First-principles data

HSE06 predicts that a defect pair of Ge at the Ga position and Li at the Ga position in GaN (total magnetic moment 1 μB for q = 0 and 0 μB for q = -1) (remark: the carrier changes its orbital on the way; such barriers missed their lab check, and real ones can be far lower) has a classical barrier for electron capture at charge state 0 (configuration-coordinate diagram) of 0.79 eV, a Marcus barrier for electron capture in charge state 0 of 1.06 eV and a Marcus-theory energy barrier to hole capture, initial charge -1 of 0.00 eV. r2SCAN molecular dynamics predicts that the recoil ejection of Ni from the surface of clean (111) surface of nickel (single trajectory, 6.479 eV recoil of the topmost Ni atom along the outward surface normal, 9 Ni–Ni bonds to the substrate, cell area 0.62 nm², T = 0 K) has a net potential-energy increase ΔE_p after 12.95 fs of 0.67 eV, a net potential-energy increase ΔE_p after 23.6 fs of 1.40 eV, a net potential-energy increase ΔE_p after 37.53 fs of 2.41 eV, a net potential-energy increase ΔE_p after 50.78 fs of 3.37 eV, a net potential-energy increase ΔE_p after 69.83 fs of 4.41 eV and a net potential-energy increase ΔE_p after 93.97 fs of 5.20 eV. r2SCAN+rVV10//rev-vdW-DF2 gives SiH2I adsorbed on Si-terminated CoSi2(111) precovered with 2.7 Me-amd per nm² (1.49 nm² cell, Me-amd: N,N'-dimethylacetamidinate) (remark: the same calculation in rev-vdW-DF2 missed its lab check on clean surfaces; an adsorbed state may be short-lived; the layer has a lower arrangement that the search missed) a formation energy referenced to gas-phase SiH₄, HI and H₂ of -2.04 eV. RPBE on r2SCAN geometries predicts that In at the C position in ZrC (Fm3̄m) (rich limits from the elemental reference phases or the onset of spontaneous vacancy formation, neglecting secondary compound phases) (remark: not checked against measurements) has a defect formation energy of dissolved In, Zr-rich chemical potentials, bulk In reference of 4.75 eV and a defect formation energy of dissolved In, C-rich chemical potentials, bulk In reference of 5.62 eV. PBEsol predicts that the band of the umbrella of CH3 bonded to Si (one mode per cell) at the reacting site after the step SiH3CH3(g) → SiH3* + CH3* (at the two atoms of one dimer (bare Si and bare Ge)) on otherwise H-covered Si(001)-2×1 (2.4 nm² cell) (remark: the product may have lower forms) has an ω_harm of 1194 1/cm. HSE06 (relaxed in HSE06) predicts that low-density a-InGaZnO₄ (5.53 g/cm³) with interstitial Cl (remark: a learned potential made the glass; not checked against measurements; a lower hop is often missed; one hop doesn't show how mobile it is) has a σ(E_m,min) over sites, Cl single hop, q = -1 of 0.38 eV. r2SCAN+rVV10//rev-vdW-DF2 predicts that the reaction HCOOH* → COOH* + H* on Ir(211) precovered with 1.6 (MeCp) per nm² (1.82 nm² cell) (remark: not checked against measurements) has an energy of reaction with all species adsorbed separately of -1.20 eV. HSE06 on r2SCAN geometries gives an O atom (bonded to 1 Ga and 3 Zn at 1.84 to 2.19 Å) in a-GaZnO (Ga:Zn = 1:2) (melt-quench model no. 5, without defects) (remark: such values missed their lab check; a learned potential made the glass) an oxygen-17 quadrupolar coupling C_Q of -2.21 MHz. r2SCAN+rVV10 predicts that a freestanding (110)-oriented rutile TiO₂ (P42/mnm) film 6 cation layers thick (2×1 cell, bare, 2 Gd on Ti sites and 1 O vacancy per 38 Å² cell, dopants in the outermost cation layer) (remark: not checked against measurements; includes a lasting rearrangement of the host) has a dopant-induced mean bond-vector change of cation layer 1 (layers counted from the face near the dopants) of 1.12 Å, a dopant-induced mean bond-vector change of cation layer 2 (layers counted from the face near the dopants) of 0.28 Å, a dopant-induced mean bond-vector change of cation layer 3 (layers counted from the face near the dopants) of 0.10 Å, a dopant-induced mean bond-vector change of cation layer 4 (layers counted from the face near the dopants) of 0.05 Å, a dopant-induced mean bond-vector change of cation layer 5 (layers counted from the face near the dopants) of 0.03 Å and a dopant-induced mean bond-vector change of cation layer 6 (layers counted from the face near the dopants) of 0.01 Å. RPBE//r2SCAN+rVV10 gives the reaction Hf* + 4 F* + 4 CH3SH(g) → Hf vacancy + Hf(SCH3)4(g) + 4 HF(g) at a top Hf atom (originally bonded to 6 F; already out on the surface, 6.3 Å from its lattice site) on F-covered monoclinic HfO₂(1̄11), 18.3 F atoms/nm² (rebuilt surface geometry, in-plane cell area 1.31 nm²) (remark: r2SCAN+rVV10 missed its lab check on which materials etch; the surface has many rebuilt forms, and lower ones may exist; the surface is metastable, as it has a lower form) an overall reaction energy per atom removed of 4.88 eV. r2SCAN+rVV10 predicts that the etch step (*GeH)(*Si)2Si(OH) + H2O(g) + H2O(g) → (*Si)2Si(OH)2 + *GeH2 + H2O(g) (H2O breaking the Si-Ge dimer bond, with a second H2O as the proton's relay) on Si₀.₅Ge₀.₅(100) with coadsorbed OH (on every dimer Si) and H (on every dimer Ge) in an alternating-side pattern along the row (initial d(Si–O) = 1.66 Å, d(Si–Si) = 2.35 and 2.36 Å, d(Si–Ge) = 2.47 Å at the reacting Si, 2.47 Å bond cleaved, 1.22 nm² supercell) (remark: one random arrangement of the alloy) has a ΔE_ZPE, adsorbed reactant to TS of -0.06 eV, a ZPE correction to E_TS (referenced to the separated reactants) of 0.13 eV, a ZPVE correction to ΔE_coads of the two molecules in the pre-reaction state of 0.19 eV and a zero-point contribution to ΔE_rxn from separated reactants to separated products of 0.00 eV. r2SCAN predicts that nickel at the (112̄4)[11̄00] symmetric tilt grain boundary in hcp ruthenium (substituted for the most compressed Ru atom, one solute atom per 0.65 nm² of grain boundary) (remark: this method missed its lab check) has an energy change on moving the solute from a substitutional site in bulk Ru to the segregation site of -0.17 eV. RPBE ΔSCF on r2SCAN+rVV10 geometries predicts that a Cl atom (in Cl4W; bonded to W, and to W of the surface; one of 3 alike) of reacted WCl6 (split into Cl4W (on W) and 2 × Cl (on W)) on adsorbate-free W(110) (θ = 0.88 nm⁻²) (remark: not checked against measurements; other products may be lower) has a Cl 2p3/2 BE shift (after adding the work function of the surface without adsorbates, reference: Cl attached to W in WCl₆ vapor) of -1.83 eV. TASK on r2SCAN geometries gives Li-doped CdTe (F-43m, 4.5×10²⁰ cm⁻³, 3.12% of Cd sites substituted) (ordered neutral dopants, r2SCAN+rVV10 lattice parameters of the pristine host, spin-orbit coupling neglected) (remark: not checked against measurements) a hole Fermi energy (E_v − E_F) with the acceptors replaced by host atoms and their holes compensated by jellium of 0.127 eV. PBEsol on r2SCAN geometries predicts that Ti diffusion via vacancies in OsAl (Pm3̄m) (Ti_Os + V_Os start, lowest-energy pair with Ti on the Al site, rich limits from the elemental phases or spontaneous vacancy formation, competing phases ignored) (remark: the same calculation in r2SCAN missed its lab check; an upper bound; diffusion in real samples may be far faster) has a diffusion activation energy at the equilibrium vacancy concentration under Os-rich conditions of 4.14 eV and a diffusion activation energy at the equilibrium vacancy concentration under Al-rich conditions of 3.44 eV. RPBE predicts that a single W adatom at an A step (with a square microfacet) of Mg(0001) (remark: the same calculation in r2SCAN+rVV10 missed its lab check on barriers; the adatom is metastable, as it's lower once it enters or rearranges the surface) has an E_a for hopping along the step foot of 0.444 eV. HSE06 on r2SCAN geometries predicts that an O atom (bonded to 3 In and 1 Ga; to 3 In without the defect; 3.35 Å from the defect) at interstitial H (charge -1; as a hydroxyl; nearest metals In at 2.6 Å, In at 2.6 Å, In at 2.9 Å, In at 3.2 Å and In at 3.5 Å) in a-InGaO (In:Ga = 3:1) (remark: such values missed their lab check; a learned potential made the glass; metals trap two of the electrons, and in HSE06 such forms are almost never as stable as charge +1) has an oxygen-17 quadrupolar coupling C_Q of 4.07 MHz. r2SCAN on r2SCAN+rVV10 geometries predicts that one H2O molecule in amorphous La2Si2O7 (remark: not checked against measurements; a learned potential made the glass; for the intact gas, which may also react with the glass; in some cells counted from a lower form of the glass, or a lower site may be missing, or the energy may include a settling of the glass) has a dissolution energy at the most favourable site (referenced to the free gas, negative for binding, 5-cell median) of -0.82 eV. PBEsol with a finer k-mesh on r2SCAN+rVV10 geometries gives a polar Pca2_1 Hf₀.₅Zr₀.₅O₂(001) slab between the (110) faces of two molybdenum electrodes shorted together (8 cation planes thick, ordered alloy, bcc Mo strained to fit the film, abrupt single-domain model, polarization counted from cubic fluorite, with Zr in place of all the outermost cations at its top interface, polarized away from the top interface) (remark: the same calculation in HSE06 missed its lab check) an electron injection barrier at the electrode from which the polarization points away of 1.55 eV, an E_C − E_F at the interface that the polarisation points towards of 1.29 eV, a hole barrier height for polarization directed away from the interface of 2.49 eV and a hole barrier Φ_h at the interface with positive bound polarization charge of 2.75 eV. rev-vdW-DF2 gives an ordered monolayer of the phosphonic acid C4H11O3P (R-PO(OH)2 → RPO3H* + ½ H2, R = butyl) on bare Al(111) substrate (1-molecule cell, 4.84 molecules/nm²) (remark: this kind of calculation missed its lab check; such tilts were far too large) an angle between the chain axis and the surface normal of 38 °. ωB97M-V/C-PCM//B3LYP-D4 with no outer waters predicts that the aqueous equilibrium [NbO(O2)2(H2O)2]⁻ + H2O2 ⇌ [Nb(O2)3(H2O)2]⁻ + H2O (ligand, in any protonation state: peroxide) (remark: not checked against measurements, and ωB97M-V/SMD's mean absolute error on binding constants is 9.3 log units) has a logarithm of the equilibrium constant (log_10 K) at 25 °C of 3.9. TASK on r2SCAN geometries predicts that Zn₂SnO₄ (P₄₁₂₂):F_O 6.25%, 3.1×10²¹ cm⁻³ (q = 0 dopants repeated periodically, site bonded to 3 Zn and 1 Sn, r2SCAN lattice constants of the undoped host, site point group 1, spin-orbit omitted) (remark: the same calculation in HSE06 missed its lab check; another form is close in energy, and other methods may prefer it; the Fermi level is uncertain) has a Fermi level position above the VBM of 4.350 eV and a blue shift of the absorption edge of 1.456 eV. r2SCAN predicts that a defect pair of Hf at the Al position and Li at the Al position in AlN (minimum-energy configuration at every charge state) (remark: not checked against measurements) has a relaxation volume ΔV_rel of the 0 charge state of 10.2 Å^3, a strain derivative of the formation energy in charge state 0 under tensile biaxial strain in the (001) plane of -300 meV/%, a minimum ∂E_form/∂ε over orientations, uniaxial tension along [100] with lateral relaxation, charge state 0 of -121 meV/% and a strain sensitivity of the defect formation energy under [100] uniaxial tensile stress, signed maximum over orientations (q = 0) of -96 meV/%. harmonic transition-state theory on r2SCAN+rVV10//rev-vdW-DF2 gives the reaction Al(Me-amd)(CH3)2* → Al(CH3)2* + Me-amd* on Al/Cu-terminated θ-CuAl2(101) (Me-amd: N,N'-dimethylacetamidinate) (remark: the same calculation in rev-vdW-DF2 missed its lab check on barriers) a log10 of the rate constant of the forward reaction in s⁻¹ at 200 °C of 11.6, a log10 of the rate constant of the forward reaction in s⁻¹ at 300 °C of 12.1, a log10 of the rate constant of the forward reaction in s⁻¹ at 400 °C of 12.2, a log10 of the reverse rate constant in s⁻¹ at 300 °C, per site at unit coverages of 13.0 and a log10 of the reactive sticking probability at 300 °C of 0.0. LAK with a full core hole on r2SCAN geometries predicts that an O atom (neighbours In at 2.14 Å (which has 6 O), In at 2.16 Å (5 O), In at 2.16 Å (6 O), In at 2.32 Å (6 O)) in a-InZnO (In:Zn = 5:1) (quenched structure 1, no defects, broadening of 1 eV, energy axis shifted so the ZnO peak matches experiment) (remark: not checked against measurements; a learned potential made the glass) has an absolute height of the 1st of 4 peaks in the oxygen K-edge absorption spectrum of 0.97 Mb, a cross section at the 2nd of 4 maxima in the O K-edge NEXAFS of 0.66 Mb, an O K-edge NEXAFS cross section at the 3rd of 4 maxima of 0.71 Mb and an O K-edge absorption cross section at the 4th of 4 peaks of 0.37 Mb. rev-vdW-DF2 on r2SCAN+rVV10 geometries predicts that the reaction La-O + HCl → La-Cl + H-O of one molecule with one La-O bond in amorphous La2Hf2O7 (at one 2.55 Å bond picked as typical, with the attacked La bonded to 8 O, and the leaving O to 1 Hf and 3 La at angles of 101°, 111° and 115° to the bond) (remark: the same calculation in r2SCAN+rVV10 missed its lab check on reaction energies; a learned potential made the glass; other bonds change too; the search is unsure in glasses with a metal; the molecule falls apart with no barrier; the attacked bond doesn't fully break; includes a lasting rearrangement of the glass) has an energy of reaction from the separated gas molecule and glass, negative when energetically favored of -0.06 eV. TASK on r2SCAN geometries gives GaAs (F-43m) with F on 6.25% of the As sites (1.4×10²¹ cm⁻³) (ordered neutral dopants, lattice constants fixed at pristine r2SCAN values, dopant site symmetry mm2, SOC neglected) (remark: not checked against measurements; the host is distorted throughout the cell; one dopant per cell can't show mixed charge states) a number of delocalized host-band carriers per dopant atom of 0.00. HISS gives In at the Hf position in HfO₂ (Pca2₁) (total magnetic moment 1 μB for q = -2 and 0 μB for q = -3) (remark: one charge is never the lowest (negative U); the same atoms are lower as another defect; such values missed their lab check) a 0 K emission peak width (FWHM) for capture of a VBM hole by the -3 charge state of 0.52 eV. PBEsol on HSE06 geometries gives a defect pair of Y at the Hf position and interstitial H in zircon-type HfSiO₄ (charge +1, spin 1/2, about C1 symmetry, nucleus: O with 1 Si at 1.66 Å and 2 Hf at 2.20 to 2.26 Å, 2.43 Å from the atom with the most spin) an isotropic ¹⁷O HFCC of -19.7 MHz, a ¹⁷O anisotropic HFCC A_aniso (A∥ = A_iso + 2A_aniso) of -33.3 MHz, a C_Q(¹⁷O) of 2.54 MHz and a spin-up minus spin-down electron count in the atom's Voronoi cell of 0.213 electrons. B3LYP-D4/C-PCM with no outer waters predicts that [Ru(C₂H₃O₂)(OH)₃(H₂O)₂] in water (octahedral, triplet, ligand bound by 1 carboxyl O; ligand, in any protonation state: acetate) has a maximum harmonic frequency ω_max of 3792 1/cm. ωB97M-V//ωB97X-D3(BJ) predicts that the gas-phase oxygen transfer Rh(acac)(cod) + N2O → RhO(acac)(cod) + N2 (acac: acetylacetonate, cod: 1,5-cyclooctadiene) (remark: this method missed its lab check on activation energies; spin-contaminated; a far lower saddle may exist) has an activation enthalpy at 298 K relative to the separated reactants on the singlet surface of 160.3 kJ mol⁻¹. r2SCAN on HSE06 geometries predicts that a defect pair of substitutional C and substitutional N in Ge (at the measured lattice, charge 0, spin 1/2, about C3v symmetry, nucleus: N with 3 Ge at 1.94 to 1.95 Å, part of the defect, 3.61 Å from the atom with the most spin) has an e²Qq/h (¹⁴N) of -4.55 MHz and a spin-up minus spin-down electron count in the atom's Voronoi cell of 0.011 electrons.